| Formula | Space group | Case | Theory | Remark | Result |
|---|---|---|---|---|---|
| FeAgO2 | - | film, in (001) orientation,, about 10 Å thick (on the ordered crystal's own axes), with Na for the outermost Ag | PBEsol | - | magnetic moment 0.50 μ_B/atom |
| cubic Nb4LaLi3O12 | Im-3, #204 | Bi dopant on a Nb site, 1 in 8 | HSE12 | - | D(E) averaged from about 0.4 eV below to about 0.4 eV above E_F 0.080 states/eV per atom |
| TaSi2 | P3212 | Pb substituting for Si, 1 in 18 | r2SCAN | - | D(E) averaged from about 0.4 eV below to about 0.4 eV above E_F 0.284 states/eV per atom |
| monoclinic ordered Hf0.5Ti0.5S0.5Se1.5 | C2/m, #12 | - | rev-vdW-DF2 | doubtful: it includes the strain energy of another functional's geometry | E_f -1.36 eV/atom |